crystal; case; method; remark; average length of the stretching bonds [Å]
α-cristobalite SiO2(101) with a single-silanol density of 4.9 nm⁻²; "band of the C-H stretch of CH3 bonded to N (the lower in wavenumber of 2 such; one mode per cell) at the reacting site after the step La-O-H* + Hf(NMe2)4 → La-O-Hf(NMe2)3* + HNMe2 (earlier: LaCp3 binds at O-H and loses Cp as CpH, then H2O replaces the grafted group's Cp with OH, releasing CpH (twice)), 1.6 nm² cell"; rev-vdW-DF2; "other bonds also changed, which the equation doesn't show; the product may have lower forms"; 1.114